Simulation summary

Compound; Symmetry; Case; Method; Remark; Result
intermetallic Nb2V3Al; No. 166; -; DFT-PBEsol; -; "stiffness matrix element C33 333.9 GPa; stiffness matrix element C44 83.02 GPa; ν (Hill average) 0.328; polycrystalline P-wave velocity 6.383 km/s; transverse elastic wave velocity in the polycrystal 3.228 km/s; elastic Debye temperature θD 438.1 K"
scandium selenide Sc2Se3; No. 12; -; PET-OMat-S (machine-learned potential); -; bulk modulus B0 49 GPa
CGe2Si2; No. 160; under biaxial strain of -1.2% in the (0001) plane; DFT-r2SCAN; -; computed Eg 0.00 eV
ordered Zr0.5Ti1.5N; No. 38; -; DFT-PBEsol; -; "polycrystalline P-wave velocity 8.115 km/s; transverse elastic wave velocity in the polycrystal 4.646 km/s; elastic Debye temperature θD 654.3 K"
CGaNbZr; No. 164; -; PET-MAD-S 1.6 (machine-learned potential); -; wavenumber of the lowest-lying optical phonon at the Brillouin zone centre (negative if imaginary) 80.21 cm⁻¹
AuSeSrTe2Y; No. 63; -; SevenNet-0 (machine-learned potential); -; formation energy per atom -1.32 eV per atom
ordered Mg0.5Zn0.5KF3; No. 225; -; DFT-HSE06; -; computed Eg 8.08 eV
InAlPAs; P3m1; -; GFN1-xTB (tight binding); -; volume 23.7 Å^3/atom
MgCd3S4; P-43m; -; DFT-PBEsol; without LO-TO splitting; highest-frequency Γ mode without LO–TO splitting 330 cm⁻¹
zirconium manganese oxide ZrMn2O6; No. 162; -; DFT-HSE06; not the ground state; wavenumber of the lowest-lying optical phonon at the Brillouin zone centre (negative if imaginary) 200.4 cm⁻¹
ordered FrTlI1.5Br0.5; No. 6; +2% axial strain along [001] at fixed cross-section; DFT-HSE06; -; computed smallest direct gap 3.863 eV
potassium actinium aluminum selenide K2AcAlSe4; No. 10; -; DFT-PBEsol; -; bulk modulus B0 37 GPa
magnesium zinc cobalt oxide Mg2ZnCo2O5; No. 44; -; PBEsol+DMFT; -; "largest long-lived d-shell local moment in the paramagnetic state 2.858 Bohr magnetons; highest instantaneous on-site magnetic moment of the d electrons 2.882 Bohr magnetons"
intermetallic BaRh3Ga2; No. 191; -; DFT-PBEsol; without LO-TO splitting; highest-frequency Γ mode without LO–TO splitting 273 cm⁻¹
La2YRh3C6; C2; -; DFT-PBEsol; doubtful: it relaxed to a cell whose proportions differ from the given one's by over 8%; bulk modulus B0 153 GPa
HfCrC; P3m1; -; rMS-RPBEl; -; formation energy per atom -0.23 eV per atom
ordered Ga0.75Al0.25Sb0.25As0.75; No. 38; -; DFT-HSE06; -; computed Eg 0.98 eV
CdIn4P4S; No. 160; -; DFT-PBEsol; -; volume 25.3 Å^3/atom
intermetallic Hg2Al; No. 186; -; DFT-r2SCAN; -; density of states within about 0.2 eV of the Fermi energy 0.360 states/eV per atom
Hg3Zn3S4Se2; P3m1; -; TASK; -; harmonic average of the effective mass of holes over crystal directions 0.391 m_e
BrC2N2Rb; No. 12; -; PET-MAD-S 1.6 (machine-learned potential); without LO-TO splitting; highest-frequency Γ mode without LO–TO splitting 2181 cm⁻¹
ordered Zr0.5Ti0.5W2Mo3; No. 12; in the unit cell of ZrTiV4Mo6; PET-OMat-S (machine-learned potential); without LO-TO splitting; highest-frequency Γ mode without LO–TO splitting 311 cm⁻¹
intermetallic CaLaNiCu; No. 38; -; DFT-r2SCAN; -; maximum first-shell bond length around nickel 2.525 Å
Ca3PbSe4; Pmmm; -; r2SCANh; -; volume 27.1 Å^3/atom
CN4Rb4Si; No. 12; -; DFT-PBEsol; -; volume 22.3 Å^3/atom
Ba2CrNbSO5; I4mm; -; DFT-HSE06; not the ground state; highest spin magnetic moment among all atomic sites 2.676 Bohr magnetons
brownmillerite-type In2O5Sr2; -; uniaxial [100] strain of -1.6%; SG4; -; "strain energy 1.359 meV per atom; σ (uniaxial, tension positive) -1.617 GPa"
RbKAuAs; Ama2; -; TASK; -; computed smallest direct gap 1.934 eV
AcCsSeTe; No. 160; -; DFT-r2SCAN; -; wavenumber of the lowest-lying optical phonon at the Brillouin zone centre (negative if imaginary) 47.73 cm⁻¹
CaCd2ZnTe4; I-4; -; PET-MAD-S 1.6 (machine-learned potential); -; formation energy per atom -0.83 eV per atom
intermetallic TiRu2PtAl2; No. 65; -; DFT-HSE06; -; volume 13.8 Å^3/atom
intermetallic MgAu4Sn; No. 216; -; N12; -; formation energy per atom -0.13 eV per atom